DFT results

* Mo2GaB2 [P4/mbm], (210) surface: DFT (r2SCAN) surface energy 2.04 J/m2
* Ca$_{24}$HgSn$_3$O$_{32}$ [Pm$\bar{3}$m, cubic], (100) face: DFT (r2SCAN) surface energy 0.70 J/m2
* Sc$_3$Ti$_2$Ge$_3$ [P6$_3$/mcm, hexagonal], (10$\bar{1}$0) face: DFT (PBEsol) surface energy 1.77 J/m2
* Cu$_3$O$_4$ [Cmmm, orthorhombic], (310) face: r2SCAN+U+rVV10 surface energy 0.80 J/m2
* Ag$_{15}$CuCd$_8$Ge$_8$Se$_{32}$ [P1, triclinic], (001) face: DFT (r2SCAN) surface energy 0.26 J/m2
* Sr3Lu4O9 [R3], (10-17) surface: DFT (r2SCAN) surface energy 1.23 J/m2
* CsGdZnSe$_3$ [Cmcm, orthorhombic], (110) face: r2SCAN+rVV10 surface energy 0.54 J/m2
* TaNbN3 [Pmmn], (013) surface: DFT (r2SCAN) surface energy 1.81 J/m2
* MgGa$_2$Te$_4$ [I$\bar{4}$, tetragonal], (100) face: DFT (r2SCAN) surface energy 0.42 J/m2
* Na2Co5O10 [P-1], (001) surface: r2SCAN+U+rVV10 surface energy 0.64 J/m2
* HgSbP [P3m1, trigonal], (0001) face: r2SCAN+rVV10 surface energy 0.41 J/m2
* CaRh2B2 [Fddd], (110) surface: DFT (r2SCAN) surface energy 1.63 J/m2
* AgCdZnTe$_3$ [P$\bar{3}$m1, trigonal], (10$\bar{1}$2) face: r2SCAN+rVV10 surface energy 0.28 J/m2
* HoAl3 [R-3m], (02-27) surface: DFT (r2SCAN) surface energy 1.35 J/m2
* AgCu$_2$O$_4$ [P2$_1$/c, monoclinic], (100) face: DFT (r2SCAN) surface energy 0.85 J/m2
* LiBN [Immm, orthorhombic], (101) face: r2SCAN+rVV10 surface energy 0.68 J/m2
* SrNb2Se4 [Pbcm], (010) surface: r2SCAN+rVV10 surface energy 0.88 J/m2
* CoMnScSbO$_6$ [R3, rhombohedral], (10$\bar{1}$7) face: DFT (r2SCAN) (remark: may be polar) surface energy 1.25 J/m2
* Mg$_2$Cu$_3$Be [P6$_3$/mmc, hexagonal], (10$\bar{1}$2) face: DFT (PBEsol) surface energy 1.54 J/m2
* Ca(HSO$_4$)$_2$ [P$\bar{1}$, triclinic], (1$\bar{1}$1) face: r2SCAN+rVV10 (remark: perhaps lowered by a distortion) surface energy 0.30 J/m2
* LaAcAl$_2$O$_6$ [Fm$\bar{3}$m, cubic], (110) face: DFT (r2SCAN) (remark: may be polar) surface energy 4.39 J/m2
* Ti$_3$BN [Pnma, orthorhombic], (101) face: DFT (r2SCAN) surface energy 2.87 J/m2
* HfPd$_5$Sb$_2$ [I4/mmm, tetragonal], (001) face: DFT (r2SCAN) surface energy 0.13 J/m2
* Cu$_{11}$As [P$\bar{3}$m1, trigonal], (0001) face: DFT (r2SCAN) surface energy 1.15 J/m2
* HfPt$_5$Si [P4/mmm, tetragonal], (111) face: DFT (r2SCAN) surface energy 1.77 J/m2
* Y$_7$Pd$_3$ [P6$_3$mc, hexagonal], (11$\bar{2}$0) face: DFT (r2SCAN) surface energy 1.08 J/m2
* AgAu$_2$TaTe$_4$ [P$\bar{4}$2c, tetragonal], (100) face: r2SCAN+rVV10 (remark: may be polar) surface energy 0.50 J/m2
* Zr$_4$SnB$_2$N$_2$ [P$\bar{6}$m2, hexagonal], (0001) face: DFT (PBEsol) surface energy 1.90 J/m2
* WIr [Pnma], (100) surface: DFT (r2SCAN) surface energy 3.11 J/m2
* K$_{19}$BaO(CN$_2$)$_8$F$_3$ [Cm, monoclinic], (001) face: r2SCAN+rVV10 surface energy 0.35 J/m2
* Na$_2$Ca$_{11}$Mg$_{21}$Ga$_2$O$_{36}$ [P3m1, trigonal], (10$\bar{1}$0) face: DFT (r2SCAN) (remark: may be polar) surface energy 1.96 J/m2
* TaRu7 [P-6m2], (10-13) surface: DFT (r2SCAN) surface energy 2.93 J/m2